Calculated properties

At the ωB97M-V//r2SCAN+rVV10 level, CF/Si(100)-p(2×2), clean surface with buckled dimers (molecularly adsorbed at 0.85 per nm²) (remark: the same calculation in r2SCAN+rVV10 missed its lab check; at best metastable, as a reacted form is lower in r2SCAN+rVV10) shows an E_slab+ads − E_slab − E_ads,free of -3.18 eV. According to harmonic transition-state theory on optB88-vdW//rev-vdW-DF2, Ir(CH2CHCH2)(CO)3* + O* → Ir(CO)3* + CH2CH(CH2)O* on Ir(211) (remark: the same calculation in rev-vdW-DF2 missed its lab check on barriers; the barrier may be far too high, as the path may not begin at the reactant's lowest pose; only an estimate, as no saddle converged; further bonds break past the saddle) has a log10 of the forward rate constant in site⁻¹ s⁻¹ at 200 °C and unit coverages of -1.0, a log10 of the forward rate constant in site⁻¹ s⁻¹ at 300 °C and unit coverages of 1.6, a log10 of the forward rate constant in site⁻¹ s⁻¹ at 400 °C and unit coverages of 3.4 and a log10 kb (s⁻¹ per site, unit coverages) at 300 °C of -7.1. At the ωB97M-V/SMD//B3LYP-D4 level, the fourth transition state in the aqueous cleavage of the Si-O bond of SiF3-OGe(OH)3 (a cluster model of SiGe's oxide) by HF (3 further explicit waters, etchant at 1 mol/L, associative path; at this point: H transfer) shows a Wiberg bond order between the central Si and the leaving O of 0.33, an IAO charge on the central Si atom of 2.00 e and an IAO-derived partial atomic charge on the O being displaced of -0.78 e. At the optB88-vdW//rev-vdW-DF2 level, Al(CH3)3* + MoO2Br2* → Al(CH3)3Br* + MoO2Br* on Mo(111) (remark: this method puts whole depositions too far uphill) shows a ΔrE for separately adsorbed species of 1.19 eV. According to r²SCAN, the Si adatom on (11-20)-oriented C40 NbSi2 with a mixed Nb/Si outermost layer (unreconstructed surface, lowest-energy termination) (remark: not checked against measurements; this ideal face wouldn't be stable in equilibrium) has a Vineyard prefactor for hopping across [001] of 160 THz and an unstable-mode frequency at the saddle point, across [001] (magnitude) of 3.4 THz. At the PBEsol (partly with r2SCAN force constants) + T-matrix and Boltzmann transport level, a Co_B center in zincblende BN (defect density 1e20 cm-3, -1 charge state, 3 unpaired spins, electron-phonon scattering not included) (remark: the same calculation in r2SCAN missed its lab check on dopants that give free carriers; the defect's scattering is probably a little low; leaves out scattering by the defect's spin or reorientation) shows a lattice thermal conductivity κL at 200 K of 555 W/(m·K), a lattice thermal conductivity κL at 400 K of 313 W/(m·K) and a lattice thermal conductivity κL at 600 K of 262 W/(m·K). At the PBEsol level, cubic W2Zr (space group Fd-3m) (geometry optimized at the r²SCAN level) shows a mean Fermi velocity vF of 6.32 ×10⁵ m/s. According to ωB97M-V//ωB97X-D3(BJ), the reaction Sn(SiCl3)Cl3(g) → SnCl3(g) + SiCl3(g) (remark: not checked against measurements) has a ΔE_diss(0 K) of 2.63 eV. According to PBEsol, rutile TiO2 with 1 Ti replaced by Ba and 2 interstitial hydrogen in a supercell of 16 formula units (energetically most favorable arrangement found, no external stress, P1 space group, axes of the rutile parent cell with a ≤ b, single-domain fixed-cell response at 0 K) (remark: the same calculation in r2SCAN+rVV10 missed its lab check; the rutile cell is partly reconstructed; the rutile cell can't hold a distortion that may lower it; the cell is polar, so this may be a frozen ferroelectric's response; undoped rutile TiO2 comes out much too soft) has an average static dielectric constant of 99.6, a static dielectric constant along a of 94.7, a static permittivity in the b direction of 94.1 and a static k value in the c direction of 110. At the a collision-limit estimate on r2SCAN-D4//PBE0-D3(BJ) level, the gas-phase reaction Mn(EtCp)2 → Mn(EtCp) + EtCp (remark: not checked against measurements; the functionals disagree widely; a ground state's spin is unsure) shows an upper bound on log10(k∞/s⁻¹) at 200 °C of -9.8, an upper bound on log10(k∞/s⁻¹) at 300 °C of -4.2 and an upper bound on log10(k∞/s⁻¹) at 400 °C of -0.3. According to optB88-vdW//rev-vdW-DF2, the (101) surface of Al3Ti (space group I4/mmm) (outer planes as cut: Al/Ti/Al/Al at depths of 0.0/0.9/1.8/2.6 Å, axes: 3.8 × 3.8 × 8.6 Å) (remark: not checked against measurements) has a surface energy σ (at mid-range chemical potentials) of 2.14 J/m2. According to r2SCAN+rVV10, Sn(NMe2)4 adsorbed on fluorinated β-Ga2O3(010), with 2.9 terminal F and 8.7 bridging F per nm² (molecularly adsorbed at 0.73 per nm²) (remark: the surface is metastable, as it has a lower form) has a slab deformation energy of 1.81 eV, a ΔE_def of the adsorbate of 1.02 eV, an adsorbate-slab interaction energy, excluding deformation energies of -6.76 eV and an E_ads,nl (nonlocal dispersion part of the adsorption energy) of -0.97 eV. At the HSE06 on r2SCAN+rVV10 geometries level, wurtzite MgO with 6 Be for Mg in 16 formula units (lowest-energy config. found, stress σ = 0) (remark: not checked against measurements; the rock-salt cell is probably only metastable; the rock-salt cell is far from its ideal form; the wurtzite cell's phonons weren't tested) shows an energy relative to the rock-salt phase of -76.5 meV per formula unit. At the ωB97X-D3(BJ) level, gaseous SiFCl2I⁻ (doublet, anion of: dichlorofluoroiodosilane) shows an E_ZPE of 0.168 eV, a lowest harmonic wavenumber ν̃_min of 66 cm⁻¹ and a highest ν_harm of 820 cm⁻¹. According to transition-state theory on rev-vdW-DF2//r2SCAN+rVV10, the reaction PH3 → PH2* + H* (with the H going to the surface's O, opening one of the surface's Si-O bonds) on amorphous SiO2 with 4.1 OH per nm² (1.45 nm² cell, gas at 10 Pa) (remark: this method missed its lab check on sticking probabilities; one patch of a glass that a learned potential made; the product can fall back, so it assumes a further step that takes 1 s; the slab has a lower form) has a log10 of the net turnover frequency in s⁻¹ at 150 °C, neglecting competing reactions of -21.2, a log10 of the net turnover frequency in s⁻¹ at 250 °C, neglecting competing reactions of -19.1, a log10 of the net turnover frequency in s⁻¹ at 350 °C, neglecting competing reactions of -17.8 and a log10 of the net turnover frequency in s⁻¹ at 450 °C, neglecting competing reactions of -16.8. At the optB88-vdW//rev-vdW-DF2 level, the bond-breaking step that turns adsorbed CH3NHCHCH into adsorbed CH3NCHCH plus hydrogen adatom on Co/Si-terminated CoSi(100) (remark: the same calculation in rev-vdW-DF2 missed its lab check) shows an activation energy (Ea) relative to the adsorbed reactant state of 0.80 eV. According to r2SCAN+rVV10, the reaction Si-H + H2O → Si-OH + H2 of one molecule with one Si-H bond in silicon (amorphous, hydrogenated, 10 at.% H, cell formula H12Si108) (at one 1.49 Å bond picked as typical, with the attacked Si bonded to H at 1.49, H at 1.49, Si at 2.34 and Si at 2.36 Å, and the leaving H to 1 Si, with the molecule beside it, before it reacts) (remark: a learned potential made the glass) has a Bader charge on Si at the site of attack of 1.23 e, a q_Bader(leaving H) of -0.64 e, a QTAIM charge of the molecule's O atom of -1.28 e and a Bader charge on the transferred H atom of 0.61 e. At the HSE06 on r2SCAN geometries level, a Zn atom (bonded to 3 O; 2.89 Å from the defect) at interstitial H (charge +1; as a hydroxyl; nearest metals Zn at 2.6 Å, In at 2.6 Å, In at 2.7 Å, Zn at 2.9 Å and Zn at 3.1 Å) in low-density a-InGaZnO4 model with ρ = 5.24 g·cm⁻³ (remark: such values missed their lab check; a learned potential made the glass) shows a C_Q (e²qQ/h) of ⁶⁷Zn of 51.1 MHz. According to transition-state theory on rev-vdW-DF2//r2SCAN+rVV10 (no better than guessing on published processes), the initial uptake of tricarbonyl(trimethylenemethane)ruthenium after the inhibitor butanethiol (100 Pa; a full layer wherever it stays) on disordered RuO2 layer on Ru(0001), with 3.8 OH per nm² (a model of ruthenium's native oxide) versus amorphous SiO2 with 4.1 OH per nm² (at 10 Pa precursor) (remark: this method missed its lab check on sticking probabilities; first steps on ideal surfaces, not a film's selectivity; one patch of a glass that a learned potential made; the limits are for a further step that takes 1 s or no time; the reference surface relaxed to a lower form; the slab has a lower form; this approach missed its lab check on selectivity; uptake on oxidised Ru may be too low) has a lower-bound estimate of the decadic logarithm of the uptake-rate ratio of oxidised Ru to SiO2 at 250 °C of -11.4, a lower-bound estimate of the decadic logarithm of the uptake-rate ratio of oxidised Ru to SiO2 at 350 °C of -9.5, an upper limit of lg(R_Ru,ox/R_SiO2) at T = 250 °C of -9.1 and an upper limit of lg(R_Ru,ox/R_SiO2) at T = 350 °C of -5.5. At the HSE06 level, the V_O–N_O complex in orthorhombic HfO2 (space group Pca2_1) (global-minimum configuration found for each charge state) (remark: the supercell may bias an open shell's anisotropy; not checked against measurements) shows a change in defect formation energy at -1.5% volumetric strain under hydrostatic deformation, charge state 0 of 10 meV, a change in defect formation energy at +1.5% volumetric strain under hydrostatic deformation, charge state 0 of -10 meV, a formation energy at -2% (001) biaxial strain relative to the unstrained crystal, q = 0 of -93 meV, a ΔEf (q = 0) at -1% strain under uniaxial stress along [100] of -18 meV and a ΔEf (q = 0) at +1% strain under uniaxial stress along [100] of 19 meV. At the r2SCAN+rVV10 level, the band of the bend of NH bonded to three Al (12 modes per cell) on NH2/H-terminated AlN(10-10) (one NH2 on each surface Al, one H on each surface N) (0.9 nm² per periodic cell) shows an intensity-weighted average harmonic wavenumber of 958 cm⁻¹ and an ω_harm (D in place of H) of 708 cm⁻¹. According to harmonic transition-state theory on RPBE//rev-vdW-DF2, the bond-breaking step that turns adsorbed CH2CH into adsorbed CH2C plus hydrogen adatom on Ni/Si-terminated NiSi(111) has a log10 of the forward rate constant in s⁻¹ at 200 °C of -6.7, a log10 of the forward rate constant in s⁻¹ at 300 °C of -3.2, a log10 of the forward rate constant in s⁻¹ at 400 °C of -0.7 and a log10 kb (s⁻¹ per site, unit coverages) at 300 °C of 0.4. According to CCSD(T)//ωB97X-D3(BJ), the gas-phase ion-pair dissociation e⁻ + MgCl(SH) → Mg(SH)⁺ + Cl⁻ + e⁻ (remark: not checked against measurements) has a minimum energy thermochemically required for the reaction at 0 K of 8.52 eV. At the TASK on r2SCAN geometries level, P-4m2 Si3Ge containing P_Si substitutional defects at 7.5×10²⁰ cm⁻³ (2.08% of all Si sites) (ordered alloy, periodic array of neutral dopants, site beside 4 Si, at the undoped r2SCAN lattice, site symmetry -42m, no spin-orbit coupling) (remark: the same calculation in HSE06 missed its lab check; another form is close in energy, and other methods may prefer it) shows a theoretical doping-induced change in the separation of the host-like conduction and valence band edges of 0.012 eV. At the PBEsol on HSE06 geometries level, the model's only O atom bonded to one Al, one Ga, one In and one Zn in the amorphous InGaZn4O7 in a stack of a-Al2O3 on a-InGaZn4O7 (remark: atoms' shifts narrowly missed their lab check; one small model of the interface) shows an O 1s binding energy shift without final-state screening, with zero at the mean line inside the amorphous InGaZn4O7 film of 0.01 eV. According to transition-state theory on rev-vdW-DF2//r2SCAN+rVV10, the reaction O-ZnEt* + H2O → O-Zn(OH)* + C2H6 (co-reactant's ligand exchange; following O-H* + ZnEt2 → O-ZnEt* + C2H6; the grafted Zn is bonded to one O and one OH of the surface) on hydroxylated wurtzite ZnO(0001) with 5.6 bridging OH/nm² (in-plane supercell area 1.08 nm²) (remark: r2SCAN+rVV10 missed its lab check on barriers; the barrier may be largely the molecule's release from another site; the polar slab has an unscreened field) has a lg(r/s⁻¹) per free surface site, gas → TS, 1 Torr, 200 °C of 1.3, a lg(r/s⁻¹) per free surface site, gas → TS, 1 Torr, 300 °C of 1.1, a lg(r/s⁻¹) per free surface site, gas → TS, 1 Torr, 400 °C of 1.0, a log₁₀ of the first-order rate constant for reaction from the adsorbed state, in s⁻¹, at 100 °C of -0.5, a log₁₀ of the first-order rate constant for reaction from the adsorbed state, in s⁻¹, at 200 °C of 2.3 and a log₁₀ of the first-order rate constant for reaction from the adsorbed state, in s⁻¹, at 300 °C of 4.0. At the B2GP-PLYP-D3(BJ)//ωB97X-D3(BJ) level, the gas-phase ion-pair formation e⁻ + SiMe2(OtBu) → SiMe(OtBu)⁺ + CH3⁻ + e⁻ (remark: not checked against measurements) shows a minimum energy thermochemically required for the reaction at 0 K of 9.71 eV. According to transition-state theory on RPBE//r2SCAN+rVV10, the etch step F2(g) → F (on a further Si and a further Ge) + F (on its neighbour Ge), with the surface's Si-Ge parted (the first reaction of F2 near the Ge-Ge back bond of (*Ge)2(*SiF)GeF) on Si0.5Ge0.5(100)-(2×1), with one F on each dimer atom (1.22 nm² cell) (remark: r2SCAN+rVV10 missed its lab check on barriers; another bond may react more easily; one random arrangement of the alloy) has a log10 of the pseudo-first-order rate constant in s⁻¹ per free site, from the gas at 1 Torr and 25 °C of -2.1, a log10 of the pseudo-first-order rate constant in s⁻¹ per free site, from the gas at 1 Torr and 250 °C of 0.1 and a log10 of the pseudo-first-order rate constant in s⁻¹ per free site, from the gas at 1 Torr and 600 °C of 1.5. According to r²SCAN, an O atom (bonded to 1 Ga and 3 Zn; 3.99 Å from the defect) at interstitial H (charge -1; as a hydroxyl; nearest metals Ga at 2.4 Å, Zn at 2.6 Å, In at 2.7 Å, In at 2.7 Å and Zn at 3.0 Å) in amorphous In-Ga-Zn oxide (In:Ga:Zn = 1:3:6) (remark: not checked against measurements; a learned potential made the glass; metals trap two of the electrons, and in HSE06 such forms are almost never as stable as charge +1; without the cell's charged background, about 0.2 eV higher per unit of positive charge; with the core hole its sign may differ) has a ΔEB(O 1s, initial state) with respect to the pristine-film O average of 0.41 eV and a change in the atom's initial-state O 1s binding energy on introducing the defect of 0.04 eV. According to a collision-limit estimate on r2SCAN-D4//PBE0-D3(BJ), the gas-phase reaction MgMe2 → MgMe + Me (remark: not checked against measurements) has an upper bound on log10(k∞/s⁻¹) at 200 °C of -9.4, an upper bound on log10(k∞/s⁻¹) at 300 °C of -4.7 and an upper bound on log10(k∞/s⁻¹) at 400 °C of -1.5. At the PBEsol level, polar orthorhombic (Pca21) ZrO2 with Ba on 3.12% of the cation sites and compensating vacancies on 1.56% of the O sites ((111) film at 0% biaxial strain, one quasi-random Zr31BaO63 cell, single domain, axis 1 the long one and 3 along the polarization as counted from fluorite) (remark: not checked against measurements) shows an elastic constant C44 of 79 GPa, an elastic constant C55 of 78 GPa and an elastic constant C66 of 108 GPa. At the r2SCAN+rVV10 level, a C atom (in CH3; bonded to 3 H, and to 3 Rh of the surface) of reacted GaMe3 (split into CH3Ga (on Rh) and 2 × CH3 (on Rh)) on clean Rh(111) surface (coverage = 1.01/nm2) (remark: other products may be lower) shows a C-H bond length (min) of 1.11 Å, a largest bond length d(C–H) of 1.12 Å, a distance from C to the nearest surface Rh atom of 2.22 Å, a distance from C to the farthest surface Rh atom bonded to it of 2.27 Å and a height h above the top non-H atom of the adsorbate-free slab of 1.7 Å.